DFT results

Task: estimate the DFT (r2SCAN) result for the 193Ir nuclear gamma resonance (NGR) spectrum of tetragonal WCrIr2 in I4/mmm.
Answer: Mössbauer quadrupole splitting of iridium 0.12 mm/s, zz component of the Ir electric-field-gradient tensor in its principal axis system 0.81 ×10²¹ V/m² and quadrupole asymmetry parameter for iridium 0.00